{"compound": "monoclinic ZrO2", "space_group": "P21/c", "system": "Nb on Zr's site next to interstitial F, charge -2, spin 1, about C1 symmetry, nucleus: O with 3 Zr at 2.14 to 2.22 Å and 1 Nb at 2.22 Å, 2.22 Å from the atom with the most spin", "method": "hybrid DFT (HSE06)", "¹⁷O principal hyperfine coupling constant (smallest in magnitude) [MHz]": -0.81, "oxygen-17 hyperfine interaction tensor eigenvalue with the middle absolute value [MHz]": 1.24, "principal component of A(¹⁷O) with the largest absolute value [MHz]": 4.60, "core spin-polarisation contribution to A_iso(¹⁷O) [MHz]": 1.02}
{"compound": "theta-alumina", "system": "defect pair of aluminum-site magnesium and the hydrogen interstitial (Mg_Al–H_i), charge +1, spin 1/2, on the Al site with 6 O at a mean 1.93 Å, about C1 symmetry, nucleus: O with 3 Al at 1.76 to 1.90 Å, 2.94 Å from the atom with the most spin", "method": "hybrid DFT (HSE06)", "remark": "HSE06, which gave the structure, may spread the hole too far", "¹⁷O principal hyperfine coupling constant (smallest in magnitude) [MHz]": 0.48, "oxygen-17 hyperfine interaction tensor eigenvalue with the middle absolute value [MHz]": 0.56, "principal component of A(¹⁷O) with the largest absolute value [MHz]": -21.1, "core spin-polarisation contribution to A_iso(¹⁷O) [MHz]": 5.78}
{"compound": "MgO", "space_group": "Fm-3m", "system": "B on Mg's site next to Li on Mg's site, charge -1, spin 1/2, about Cs symmetry, nucleus: O with 5 Mg at 1.96 to 2.05 Å, 2.8 Å from the atom with the most spin, mean of 2 alike", "method": "hybrid DFT (HSE06)", "¹⁷O principal hyperfine coupling constant (smallest in magnitude) [MHz]": -36.2, "oxygen-17 hyperfine interaction tensor eigenvalue with the middle absolute value [MHz]": -36.2, "principal component of A(¹⁷O) with the largest absolute value [MHz]": -48.7, "core spin-polarisation contribution to A_iso(¹⁷O) [MHz]": 2.54}
{"compound": "ordered Hf0.5Zr0.5O2", "space_group": "Pc, No. 7", "system": "defect pair of hafnium-site magnesium and an oxygen monovacancy (MgHf–VO), polar orthorhombic phase, Hf and Zr in alternate (001) planes, charge +1, spin 1/2, on the O site with 2 Hf and 1 Zr at a mean 2.11 Å, about C1 symmetry, nucleus: O with 1 Mg at 2.06 Å, 2 Zr at 2.10 to 2.23 Å and 1 Hf at 2.21 Å, 2.84 Å from the atom with the most spin", "method": "hybrid DFT (HSE06)", "remark": "this charge is never the stable one", "¹⁷O principal hyperfine coupling constant (smallest in magnitude) [MHz]": -0.41, "oxygen-17 hyperfine interaction tensor eigenvalue with the middle absolute value [MHz]": -0.46, "principal component of A(¹⁷O) with the largest absolute value [MHz]": -11.8, "core spin-polarisation contribution to A_iso(¹⁷O) [MHz]": 2.93}
{"compound": "baddeleyite-type hafnium oxide", "system": "defect pair of oxygen-site carbon and hafnium-site magnesium (CO–MgHf), charge +1, spin 1/2, on the O site with 3 Hf at a mean 2.08 Å, about C1 symmetry, nucleus: O with 1 C at 1.41 Å, 2 Hf at 2.22 to 2.42 Å and 1 Mg at 2.34 Å, 1.41 Å from the atom with the most spin", "method": "hybrid DFT (HSE06)", "¹⁷O principal hyperfine coupling constant (smallest in magnitude) [MHz]": 0.03, "oxygen-17 hyperfine interaction tensor eigenvalue with the middle absolute value [MHz]": -1.05, "principal component of A(¹⁷O) with the largest absolute value [MHz]": -63.7, "core spin-polarisation contribution to A_iso(¹⁷O) [MHz]": 16.3}
{"compound": "α-quartz silica", "system": "defect pair of silicon-site tin and silicon-site zirconium (SnSi–ZrSi), charge +1, spin 1/2, about C1 symmetry, nucleus: O with 1 Si at 1.61 Å and 1 Zr at 1.89 Å, 2.55 Å from the atom with the most spin", "method": "hybrid DFT (HSE06)", "¹⁷O principal hyperfine coupling constant (smallest in magnitude) [MHz]": -0.11, "oxygen-17 hyperfine interaction tensor eigenvalue with the middle absolute value [MHz]": 0.26, "principal component of A(¹⁷O) with the largest absolute value [MHz]": -18.1, "core spin-polarisation contribution to A_iso(¹⁷O) [MHz]": 4.76}
{"compound": "cubic yttrium oxide", "system": "defect pair of oxygen-site fluorine and an oxygen monovacancy (FO–VO), charge 0, spin 1/2, about C1 symmetry, nucleus: O with 4 Y at 2.22 to 2.32 Å, 4.41 Å from the atom with the most spin", "method": "hybrid DFT (HSE06)", "¹⁷O principal hyperfine coupling constant (smallest in magnitude) [MHz]": -8.24, "oxygen-17 hyperfine interaction tensor eigenvalue with the middle absolute value [MHz]": -8.49, "principal component of A(¹⁷O) with the largest absolute value [MHz]": -13.8, "core spin-polarisation contribution to A_iso(¹⁷O) [MHz]": 1.19}
{"compound": "c-indium oxide", "system": "indium-site osmium (OsIn), charge +2, spin 3/2, on the In site with 6 O at a mean 2.18 Å, about S6 symmetry, nucleus: O with 1 Os at 1.97 Å and 3 In at 2.24 to 2.33 Å, 1.97 Å from the atom with the most spin, mean of 6 alike", "method": "hybrid DFT (HSE06)", "¹⁷O principal hyperfine coupling constant (smallest in magnitude) [MHz]": 3.96, "oxygen-17 hyperfine interaction tensor eigenvalue with the middle absolute value [MHz]": -4.42, "principal component of A(¹⁷O) with the largest absolute value [MHz]": -6.59, "core spin-polarisation contribution to A_iso(¹⁷O) [MHz]": 3.50}
{"compound": "β-gallium oxide", "system": "oxygen-site sulfur (SO), charge +1, spin 1/2, on the O site with 3 Ga at a mean 1.91 Å, about C1 symmetry, nucleus: O with 3 Ga at 1.85 to 1.92 Å, 3.24 Å from the atom with the most spin", "method": "hybrid DFT (HSE06)", "remark": "this charge is never the stable one", "¹⁷O principal hyperfine coupling constant (smallest in magnitude) [MHz]": -5.89, "oxygen-17 hyperfine interaction tensor eigenvalue with the middle absolute value [MHz]": -6.15, "principal component of A(¹⁷O) with the largest absolute value [MHz]": -20.4, "core spin-polarisation contribution to A_iso(¹⁷O) [MHz]": 3.71}
{"compound": "zircon-type ZrSiO4", "system": "defect pair of silicon-site aluminum and oxygen-site nitrogen (AlSi–NO), charge +3, spin 1/2, about C1 symmetry, nucleus: O with 1 N at 1.16 Å and 2 Zr at 2.44 to 2.65 Å, 1.16 Å from the atom with the most spin", "method": "hybrid DFT (HSE06)", "¹⁷O principal hyperfine coupling constant (smallest in magnitude) [MHz]": 27.7, "oxygen-17 hyperfine interaction tensor eigenvalue with the middle absolute value [MHz]": 41.0, "principal component of A(¹⁷O) with the largest absolute value [MHz]": -105, "core spin-polarisation contribution to A_iso(¹⁷O) [MHz]": 32.5}
{"compound": "hafnon (hafnium silicate)", "system": "defect pair of a silicon-on-hafnium antisite defect and the hydrogen interstitial (Si_Hf–H_i), charge 0, spin 1/2, about C1 symmetry, nucleus: O with 2 Si at 1.66 to 1.68 Å and 1 Hf at 2.31 Å, 1.68 Å from the atom with the most spin", "method": "hybrid DFT (HSE06)", "remark": "this charge is never the stable one", "¹⁷O principal hyperfine coupling constant (smallest in magnitude) [MHz]": -43.0, "oxygen-17 hyperfine interaction tensor eigenvalue with the middle absolute value [MHz]": -43.6, "principal component of A(¹⁷O) with the largest absolute value [MHz]": -64.7, "core spin-polarisation contribution to A_iso(¹⁷O) [MHz]": 4.73}
{"compound": "rutile GeO2", "space_group": "P42/mnm", "system": "vacancy of O next to a vacancy of O, charge +1, spin 1/2, about C2h symmetry, nucleus: O with 3 Ge at 1.85 to 1.95 Å, 3.42 Å from the atom with the most spin, mean of 4 alike", "method": "hybrid DFT (HSE06)", "¹⁷O principal hyperfine coupling constant (smallest in magnitude) [MHz]": -1.61, "oxygen-17 hyperfine interaction tensor eigenvalue with the middle absolute value [MHz]": -1.72, "principal component of A(¹⁷O) with the largest absolute value [MHz]": -2.82, "core spin-polarisation contribution to A_iso(¹⁷O) [MHz]": 0.20}